1. NbSSe, phosphorus substituting for selenium in a sheet, 8.33% P-doped: r2SCAN ⟨d$_{NN}$⟩ (dopant site, 3-fold coordination) 2.455 Å
2. PtPdTe2Se2 (Pm), I substituting for Te (next to 2 Pd and 1 Pt), 1 in 8: r2SCAN (remark: doubtful) ⟨d$_{NN}$⟩ (dopant site, 3-fold coordination) 2.708 Å
3. Sn$_2$Si$_4$C$_5$Ge (P3m1), bismuth substituting for silicon (site 4 of 4), 25% Bi-doped: r2SCAN ⟨d$_{NN}$⟩ (dopant site, 3-fold coordination) 2.255 Å, volume change per atom 17.94 %
4. WNbS$_2$Te$_2$ (P3m1), iodine substituting for tellurium (next to 3 W), 1-in-8 replacement: PBE+D3(BJ) (remark: doubtful) ⟨d$_{NN}$⟩ (dopant site, 3-fold coordination) 2.754 Å
5. WSeTe (P6$_3$mc), iodine substituting for tellurium, 1-in-8 replacement: PBE+D3(BJ) (remark: doubtful) ⟨d$_{NN}$⟩ (dopant site, 3-fold coordination) 2.765 Å
6. In2GaAlO6 (P-6m2), P substituting for O (next to 3 Ga), 16.7% P: PBEsol ⟨d$_{NN}$⟩ (dopant site, 3-fold coordination) 2.058 Å, volume change per atom 15.77 %
7. WNbS$_2$Se$_2$ (P$\bar{6}$m2), phosphorus substituting for sulfur, 25% P-doped: PBE+D3(BJ) ⟨d$_{NN}$⟩ (dopant site, 3-fold coordination) 2.411 Å, volume change per atom -2.622 %
8. Cu$_3$InO$_2$ (R$\bar{3}$m), fluorine substituting for oxygen, 1-in-8 replacement: PBEsol ⟨d$_{NN}$⟩ (dopant site, 3-fold coordination) 2.528 Å, volume change per atom -1.803 %